Computed values

We ran PET-OMAD-S (machine-learned potential) on the Zn_Mg× defect (next to 2 Zn) in Mg4 Sr1 Zn1 in Pmma (24-site supercell, all Δμ = 0 relative to the elemental phases) and found that its formation energy E_f is -0.01 eV.
When an ordered Rb2S0.5Se0.5(1 0 1) slab in P4/mmm (13.5 Å thin film) is calculated with MS0, the conduction band minimum below the vacuum level is 0.81 eV.
When Pd5 Te1 in C2/m is calculated with MS-B86bl, the density of electronic states g(E) within roughly 0.4 eV on either side of the Fermi level is 0.625 states/eV per atom.
When Zr substituting for La in LaTiPO in P4/nmm (1 in 8) is calculated with WC (remark: doubtful: it includes the strain energy of another functional's geometry), the substitution energy is 0.98 eV.
When the (101) surface of Ti4CoGe3 in I4/mcm (4.4 Å film) is calculated with SevenNet-0 (machine-learned potential), the γ_surf is 1.58 J/m².
We ran r2SCAN+SOC on P substituting for S in YCu2Sb2S2O4 in I4/mmm (1 in 8) and found that its density of electronic states g(E) within roughly 0.4 eV on either side of the Fermi level is 0.264 states/eV per atom.
We ran GGA-PBEsol on a (111)-oriented slab of N1 Ni6 Pd2 (≈8-Å-thick layer with the outermost Ni substituted by Co, indices in the ordered crystal's lattice basis) and found that its mean nearest-neighbour distance is 2.029 Å, its thickness d from the bottommost to the topmost atom is 6.699 Å and its nearest-neighbor distance between a substituted site and the rest of the film is 1.866 Å.
We ran HSE on a Mo6 Nb3 W1(0 1 0) slab in P21/m (6.7 Å thin film) and found that its work function φ is 4.70 eV.
We ran HSE on W substituting for Cd in CdO in Fm-3m (1 in 16) and found that its substitution energy is 1.17 eV.
When a (100) film of LaPdAuGe2 (about 9 Å thick (on the ordered crystal's own axes)) is calculated with MS-PBEl, the density of electronic states g(E) within roughly 0.2 eV on either side of the Fermi level is 0.617 states/eV per atom.
We ran SevenNet-l3i5 (machine-learned potential) on O6 Pb2 Ru1 Ta1 in R-3 and found that its cell volume per atom is 13.2 Å³/atom.
When ordered AgGaSe0.5Te1.5 in C2 is calculated with MS0, the ΔH_f is -0.32 eV/atom.
When Al4 La3 Lu1 O12 in Im-3m is calculated with MS1 (remark: doubtful: it includes the strain energy of another functional's geometry), the ΔH_f is -3.40 eV/atom.
When the Np_Na× defect (site 2 of 3) in Na5 Np1 O6 in C2/m (36-site supercell, all Δμ = 0 relative to the elemental phases) is calculated with MACE-MPA-0+D3(BJ) (machine-learned potential), the formation energy E_f is -3.65 eV.
When the (100) surface of Ti2WCu4Al in P21/m (11.6 Å film) is calculated with r²SCAN, the work function φ is 3.34 eV.
When an Al1 Cr1 F6(11-20) slab in R-3 (7.4 Å thin film) is calculated with r2SCAN+rVV10, the valence band maximum below the vacuum level is 8.43 eV.
We ran rVV10 on a two-dimensional (2D) nanosheet of ordered SnS1.5Se0.5 in P-1 (1 monolayer) and found that its conduction band minimum below the vacuum level is 5.54 eV.
When Cu1 Pt6 Sb1 in Fm-3m is calculated with r2SCAN+SOC, the density of electronic states g(E) within roughly 0.4 eV on either side of the Fermi level is 0.704 states/eV per atom.
We ran HSE on the (001) surface of Ti5Co6Cu in Immm (18.1 Å film) and found that its work function φ is 4.55 eV.
When Br1 Cl5 Rb2 Ru1 in I4mm is calculated with HSE, the largest local magnetic moment (spin contribution) is 1.568 μ_B.
When the Ag_Si defect in Cu2ZnSiSe4 (copper zinc silicon selenide) in Pmn21 (site fraction 1/4) is calculated with r²SCAN, the substitution energy is 2.05 eV.
We ran r²SCAN on a Mo1 Ta3(1 0 0) slab in I4/mmm (6.9 Å thin film) (remark: doubtful) and found that its density of electronic states g(E) within roughly 0.2 eV on either side of the Fermi level is 1.165 states/eV per atom.
We ran DFT-LDA on an ordered Mg0.2Cd0.6Zn0.2Te(11-20) slab in R3m (4.5 Å thin film) and found that its conduction band minimum below the vacuum level is 3.30 eV.
When an O′3-type Na3SbCo2O6(0 1 0) slab (4.5 Å thin film) is calculated with HSE (remark: doubtful: the result may owe much to the strain of another method's geometry), the valence band maximum below the vacuum level is 5.03 eV.